Computed values

r²SCAN on r²SCAN+rVV10 geometries run on a free-standing (101) film of 6 cation layers cut from tetragonal (P42/nmc) HfO2, indexed on a 3.6 × 3.6 × 5.2 Å cell, bare, doped with 1 Ce for Hf per 45 Å² cell, dopants in the outermost cation layer (remark: not checked against measurements; the doped film is only metastable) finished: solution energy (taking up fluorite CeO2 and giving off monoclinic HfO2) = -0.813 eV per Ce, change in vacuum-level offset upon doping (face nearer the dopants minus far face) = -0.43 eV